Computed values

HSE06-D3(BJ)//r2SCAN+rVV10 predicts that the etch step (*O)2SiF2 + MeOH(g) → (*O)SiF2(OCH3) + *OH (MeOH breaking the Si-O back bond) on hydroxylated α-quartz SiO$_{2}$(0001) (9.7 geminal silanols/nm²) (1.44 nm² surface cell) has a computed gap of the thin slab with its surface states (before the step) of 7.41 eV, a highest occupied level of the slab (before the step, relative to vacuum) of -9.10 eV, a lowest unoccupied level of the slab (before the step, relative to vacuum) of -1.69 eV, a computed gap of the thin slab with its surface states (at the transition state) of 7.49 eV and a computed gap of the thin slab with its surface states (with the products adsorbed) of 7.48 eV.
r2SCAN+rVV10 gives the etch step (*Si)3Si• + CHF3(g) → (*Si)3SiF + CHF2(g) (the dangling bond taking F from CHF3) on hydrogen-terminated silicon (111) with one Si-H bond per top-layer atom (1.15 nm² surface cell) (remark: its k-points omit Γ, so the gap may be too wide) a computed gap of the thin slab with its surface states (before the step) of 1.11 eV, a computed gap of the thin slab with its surface states (at the transition state) of 0.65 eV and a computed gap of the thin slab with its surface states (after the step, with any gaseous product gone) of 1.42 eV.
r2SCAN+rVV10 predicts that the etch step (*N)SiF3 + HF(g) + NH3(g) → *NH + NH3(g) + SiF4(g) (HF breaking the last Si-N back bond, with NH3 as the proton's relay; once the site has reacted with 2 HF) on β-Si$_{3}$N$_{4}$(0001) with surface group densities of 6.0 nm⁻² for OH and 6.0 nm⁻² for NH (1.50 nm² surface cell) (remark: one edge is a state of the slab's back; the surface is metastable, as it has a lower form) has a computed gap of the thin slab with its surface states (before the step) of 4.60 eV and a computed gap of the thin slab with its surface states (after the step, with any gaseous product gone) of 4.62 eV.
HSE06-D3(BJ)//r2SCAN+rVV10 predicts that the etch step (*Ge)3GeF + HF(g) + HF(g) → (*Ge)2GeF2 + *GeH + HF(g) (HF breaking the Ge-Ge back bond, with a second HF as the proton's relay) on hydrogen-terminated germanium (111) with one Ge-H bond per top-layer atom (1.25 nm² surface cell) (remark: its k-points omit Γ, so the gap may be too wide) has a computed gap of the thin slab with its surface states (before the step) of 1.82 eV, a highest occupied level of the slab (before the step, relative to vacuum) of -5.18 eV, a lowest unoccupied level of the slab (before the step, relative to vacuum) of -3.36 eV, a computed gap of the thin slab with its surface states (at the transition state) of 1.63 eV, a computed gap of the thin slab with its surface states (after the step, with any gaseous product gone) of 1.89 eV and a highest occupied level of the slab (after the step, with any gaseous product gone, relative to vacuum) of -5.39 eV.
HSE06-D3(BJ)//r2SCAN+rVV10 gives the etch step (*Ge)(*Si)GeCl2 + HCl(g) → (*Si)GeCl3 + *GeH (HCl breaking the Ge-Ge back bond; once the site has reacted with 1 HCl) on Si0.5Ge0.5(100)-(2×1), with one Cl on each dimer atom (at the Ge that starts bonded to Cl at 2.17, Cl at 2.18, Si at 2.41 and Ge at 2.45 Å, whose 2.45 Å bond breaks, 1.22 nm² cell) (remark: includes the strain of a crowded layer; its k-points omit Γ, so the gap may be too wide; one random arrangement of the alloy) a computed gap of the thin slab with its surface states (before the step) of 1.94 eV, a highest occupied level of the slab (before the step, relative to vacuum) of -6.61 eV, a lowest unoccupied level of the slab (before the step, relative to vacuum) of -4.67 eV, a computed gap of the thin slab with its surface states (at the transition state) of 1.09 eV and a computed gap of the thin slab with its surface states (with the products adsorbed) of 2.06 eV.
HSE06-D3(BJ)//r2SCAN+rVV10 gives the etch step *AlF2 + *O + HF(g) + HF(g) → *AlF2-F + *O-H + HF(g) (HF splitting its H-F bond over AlF2 and O, with a second HF as the proton's relay) on a-Al$_{2}$O$_{3}$ (7.2 F/nm²) (site whose aluminum atom initially binds F, F, O and O at 1.65, 1.72, 1.79 and 1.82 Å respectively, in-plane cell area 1.11 nm²) (remark: one patch of a glass that a learned potential made; one site of one small amorphous model; the product has a lower form; the surface is metastable, as it has a lower form) a computed gap of the thin slab with its surface states (after the step, with any gaseous product gone) of 5.17 eV, a highest occupied level of the slab (after the step, with any gaseous product gone, relative to vacuum) of -9.09 eV and a lowest unoccupied level of the slab (after the step, with any gaseous product gone, relative to vacuum) of -3.93 eV.
HSE06-D3(BJ)//r2SCAN+rVV10 predicts that the reaction N-H* + BCl3 → N-BCl2* + HCl (first ligand exchange) on AlN(10-10) with every surface Al capped by one NH$_{2}$ and every surface N by one H (0.93 nm² supercell) has a computed gap of the thin slab with its surface states (before the step) of 4.92 eV, a highest occupied level of the slab (before the step, relative to vacuum) of -5.92 eV, a lowest unoccupied level of the slab (before the step, relative to vacuum) of -1.00 eV, a computed gap of the thin slab with its surface states (after the step, with any gaseous product gone) of 4.88 eV, a highest occupied level of the slab (after the step, with any gaseous product gone, relative to vacuum) of -6.65 eV and a lowest unoccupied level of the slab (after the step, with any gaseous product gone, relative to vacuum) of -1.77 eV.
HSE06-D3(BJ)//r2SCAN+rVV10 predicts that the reaction H* + H* → H2(g) (recombinative desorption) at two neighbouring top atoms (C-H and C-H) on H-covered diamond(111) (0.88 nm² cell) (remark: its k-points omit Γ, so the gap may be too wide) has a computed gap of the thin slab with its surface states (before the step) of 3.76 eV, a highest occupied level of the slab (before the step, relative to vacuum) of -4.42 eV, a lowest unoccupied level of the slab (before the step, relative to vacuum) of -0.66 eV, a computed gap of the thin slab with its surface states (at the transition state) of 2.97 eV, a computed gap of the thin slab with its surface states (after the step, with any gaseous product gone) of 2.77 eV and a highest occupied level of the slab (after the step, with any gaseous product gone, relative to vacuum) of -4.35 eV.
HSE06-D3(BJ)//r2SCAN+rVV10 predicts that the etch step *GaCl + HCl(g) → *GaCl-Cl + H (on 1 N) (HCl splitting its H-Cl bond; once the site has reacted with 1 HCl) on clean GaN(10-10) surface (0.99 nm² surface cell) has a computed gap of the thin slab with its surface states (before the step) of 2.89 eV, a highest occupied level of the slab (before the step, relative to vacuum) of -6.82 eV and a lowest unoccupied level of the slab (before the step, relative to vacuum) of -3.93 eV.
HSE06-D3(BJ)//r2SCAN+rVV10 predicts that a neutral P atom on C's site in 4H-SiC(0001) surface covered with H atoms (0.98 nm² supercell) (remark: a state is metallic, and so sensitive to the k-mesh; its electronic state is in doubt; its k-points omit Γ, so the gap may be too wide) has a computed gap of the thin slab with its surface states (with P in the second atomic layer) of 0.00 eV, a computed gap of the thin slab with its surface states (with P in the fourth atomic layer) of 0.00 eV and a computed gap of the thin slab with its surface states (with P in the sixth atomic layer) of 0.00 eV.
HSE06-D3(BJ)//r2SCAN+rVV10 predicts that the etch step SF4(g) → F (on 1 Mg) + SF3 (on 2 Mg and 1 O) (SF4 breaking its S-F bond) on bare MgO(100) (1.41 nm² cell) (remark: the saddle covers only a later part of the step) has a computed gap of the thin slab with its surface states (at the transition state) of 4.65 eV.
HSE06-D3(BJ)//r2SCAN+rVV10 predicts that the etch step *ZnF2 + HCl(g) → *ZnF2-Cl + H (on 1 F) (HCl splitting its H-Cl bond) on fluorinated wurtzite ZnO(0001), with 5.6 bridging F per nm² (1.08 nm² surface cell) (remark: the polar slab has an unscreened field) has a computed gap of the thin slab with its surface states (before the step) of 2.91 eV, a highest occupied level of the slab (before the step, relative to vacuum) of -7.64 eV and a lowest unoccupied level of the slab (before the step, relative to vacuum) of -4.73 eV.
r2SCAN+rVV10 predicts that a neutral N atom on Si's site in H-covered Si(001)-2×1 (2.36 nm² cell) (remark: includes a rearrangement of the surface; its k-points omit Γ, so the gap may be too wide; the dopant has lost some of that site's bonds) has a computed gap of the thin slab with its surface states (with N in the second atomic layer) of 0.93 eV.